Simulation summary

crystal & space group & case & method & remark & result \\
\hline
In-Ga-O in the amorphous phase (In:Ga at. ratio 1:5) & - & O atom (bonded to 1 In and 2 Ga; 2.96 Å from the defect) at interstitial H (charge -1; as a hydroxyl; nearest metals Ga at 2.2 Å, Ga at 2.3 Å, In at 2.7 Å, Ga at 3.3 Å and Ga at 3.6 Å) & HSE06 on r2SCAN geometries & such values missed their lab check; a learned potential made the glass; the structure isn't a minimum in HSE06; it may ionize in a larger cell; metals trap two of the electrons, and in HSE06 such forms are almost never as stable as charge +1 & C_Q(¹⁷O) 5.83 MHz \\
Pt(CH$_3$)$_2$(CO)$_2$(ads) on Pt(111) & - & - & r2SCAN+rVV10//rev-vdW-DF2 & the same calculation in rev-vdW-DF2 missed its lab check on binding energies & harmonic ΔG$_{ads}$ at 200 °C, 10 Pa -1.80 eV; harmonic ΔG$_{ads}$ at 300 °C, 10 Pa -1.51 eV; harmonic ΔG$_{ads}$ at 400 °C, 10 Pa -1.22 eV \\
single Zr adatom at a close-packed step of fcc Co(100) & - & - & transition-state theory on r2SCAN+rVV10 with RPBE's prefactor & this method missed its lab check on barriers & adatom jump rate per path on the terrace at 25 °C 8.2e+07 s⁻¹; adatom jump rate per path on the terrace at 100 °C 6e+08 s⁻¹; adatom jump rate per path on the terrace at 250 °C 5.7e+09 s⁻¹; adatom jump rate per path on the terrace at 400 °C 2e+10 s⁻¹ \\
a-InGaZnO (In:Ga:Zn = 2:3:1) & - & O atom (bonded to 2 In and 2 Ga; 3.05 Å from the defect) at an O vacancy with one H 2.9 Å away (charge -1; as H on metal; the missing O was bonded to 2 In and 2 Ga; the metals nearest to the vacant site are Zn at 0.9 Å, In at 2.2 Å, In at 2.4 Å, Ga at 2.6 Å and Zn at 3.4 Å) & HSE06 on r2SCAN geometries & such values missed their lab check; a learned potential made the glass; metals trap two of the electrons, and in HSE06 such forms are almost never as stable as charge +1 & C_Q(¹⁷O) 3.29 MHz \\
CuAu-I ordered In$_{0.5}$Ga$_{0.5}$As & P$\bar{4}$m2 & Sb replacing Ga (SbGa), μ$_{tot}$(q = +2) = 0 μB, μ$_{tot}$(q = +1) = 1 μB & DD-r2SCAN & such values missed their lab check & Franck–Condon energy E$_{FC}$ in final charge state +2, from the ground-state geometry of initial charge state +1 0.20 eV; electron–phonon coupling strength (Huang–Rhys factor) in charge state +2, from the geometry of charge state +1 12; effective phonon frequency ħΩ for charge state +2 in the +2/+1 configuration coordinate diagram 15 meV; Franck–Condon energy E$_{FC}$ in final charge state +1, from the ground-state geometry of initial charge state +2 0.18 eV; electron–phonon coupling strength (Huang–Rhys factor) in charge state +1, from the geometry of charge state +2 12; effective phonon frequency ħΩ for charge state +1 in the +2/+1 configuration coordinate diagram 14 meV \\
amorphous SiO$_2$ with 4.1 OH groups/nm² & - & N atom (in a molecule with no bond to the surface; bonded to 2 C and Zr; one of 3 alike) of intact adsorbed ZrCp(NMe2)3, adsorbate coverage of 0.69 per nm² & r2SCAN ΔSCF on r2SCAN+rVV10 geometries & not checked against measurements; one small patch, and a learned potential made the glass; the surface is metastable, as it has a lower form; at best metastable, as a reacted form is lower & N 1s core-level binding-energy shift relative to N bonded to 2 C and Zr in gaseous ZrCp(NMe2)3, averaged over 3 such atoms 0.66 eV; initial-state part of the N 1s shift (relative to N bonded to 2 C and Zr in gaseous ZrCp(NMe2)3, a mean over 3 such atoms) 1.31 eV; final-state (screening) part of the N 1s shift (relative to N bonded to 2 C and Zr in gaseous ZrCp(NMe2)3, a mean over 3 such atoms) -0.65 eV \\
Re & P6$_3$/mmc & substitutional Os atom (OsRe) & optB86b-vdW on r2SCAN geometries & not checked against measurements & solution energy of Os relative to bulk Os -0.23 eV \\
rs-Al$_{0.67}$Sc$_{0.33}$N with 8.33 cation% Mg and 8.33 cation% Si & - & no applied stress, one SQS realization with cell contents Al$_{24}$Sc$_{16}$Si$_4$Mg$_4$N$_{48}$ & r2SCAN & the same calculation in r2SCAN+rVV10 missed its lab check & energy relative to the wurtzite phase 174.3 meV per formula unit \\
Cs_i in amorphous La$_2$O$_3$ & - & q = +1 e, averaged over the simulation cells & PBEsol on r2SCAN geometries & not checked against measurements; a learned potential made the glass; a saddle is unconfirmed; a lower path may be missing; the glass settles at the lowest site, which raises the barrier & migration barrier over 10 Å from the lowest-energy site 2.88 eV \\
CH$_3$* + O* → CH$_2$* + OH* step on the (100) surface of Ir & - & - & harmonic transition-state theory on optB88-vdW//rev-vdW-DF2 & the same calculation in rev-vdW-DF2 missed its lab check on barriers & 300 °C reverse rate constant per site at unit coverages, log10(k/s⁻¹) 3.4 \\
bare GaAs (110) substrate & - & C atom (bonded to 3 H and N; one of 6 alike) of intact adsorbed SiH(NMe2)3, adsorbate coverage of 0.74 per nm² & r2SCAN ΔSCF on r2SCAN+rVV10 geometries & not checked against measurements & shift in carbon 1s binding energy from that of carbon bonded to 3 H and N in tris(dimethylamino)silane vapour 0.06 eV; initial-state C 1s binding-energy shift vs. C bound to 3 H and N in gas-phase tris(dimethylamino)silane (TDMAS) 1.19 eV; final-state (screening) part of the C 1s shift relative to C bonded to 3 H and N in gaseous SiH(NMe2)3 -1.13 eV \\
amorphous Si3N4 with 4.3 F and 4.3 NH per nm² & - & etch step (*N)3SiF + HF(g) + HF(g) → (*N)2SiF2 + *NH + HF(g) (HF breaking the Si-N back bond, with a second HF as the proton's relay), at the Si that starts bonded to F at 1.58, N at 1.73, N at 1.77 and N at 1.80 Å, whose 1.80 Å bond breaks, 1.16 nm² cell & r2SCAN+rVV10 & one patch of a glass that a learned potential made; one site of one small amorphous model; the surface is metastable, as it has a lower form & ΔZPE‡ (relative to the adsorbed state) -0.01 eV; ΔE$_{ZPE}$ of the transition state vs. separated reactants 0.14 eV; ZPE correction to the coadsorption energy of both molecules before reaction 0.14 eV \\